{"compound": "AcPtBr", "space_group": "P-3m1", "method": "r²SCAN+rVV10", "hole mass (in the ab plane) [m_e]": 1.1, "hole mass (along c) [m_e]": 15}
{"compound": "Ni(C2H8N2)(C2O4)", "space_group": "C2/m", "method": "r²SCAN+rVV10", "hole mass (along a) [m_e]": 5.3, "hole mass (along b) [m_e]": 6.0, "hole mass (normal to the ab plane) [m_e]": 31}
{"compound": "Tl2PaPu2S6", "space_group": "C2/m", "method": "r²SCAN+rVV10", "hole mass (along b) [m_e]": 36}
{"compound": "orthorhombic MgFe2O(PO4)2", "space_group": "Pnma, No. 62", "method": "r²SCAN+U", "hole mass (along b) [m_e]": 2.0, "hole mass (along c) [m_e]": 21, "hole mass (along a) [m_e]": 36}
{"compound": "rhombohedral AcMo(BO3)2", "space_group": "R-3, No. 148", "method": "r²SCAN+U", "hole mass (in the ab plane) [m_e]": 2.6, "hole mass (along c) [m_e]": 2.6}
{"compound": "BiCdInCl6", "space_group": "P-31c", "method": "r²SCAN+rVV10", "hole mass (in the ab plane) [m_e]": 1.5, "hole mass (along c) [m_e]": 0.70}
{"compound": "orthorhombic Ba2TmInSe5", "space_group": "Cmc2_1, No. 36", "method": "r²SCAN+rVV10", "hole mass (along b) [m_e]": 0.55, "hole mass (along c) [m_e]": 2.3, "hole mass (along a) [m_e]": 2.4}
{"compound": "triclinic Sr3Ge2B6O16", "space_group": "P-1, No. 2", "method": "r2SCAN meta-GGA", "hole mass (at 38° from the normal to the bc plane) [m_e]": 4.8, "hole mass (at 37° from c) [m_e]": 14, "hole mass (at 6° from the normal to the ac plane) [m_e]": 30}